First-principles data

crystal & symmetry & system & functional & net spin magnetic moment per cell [Bohr magnetons] & maximum spin magnetic moment on a single atom [Bohr magnetons] \\
\hline
SO3 & P21/c, monoclinic & sulfur-site niobium, 1 in 8 & r²SCAN+D3(BJ) & 1 & 0.730 \\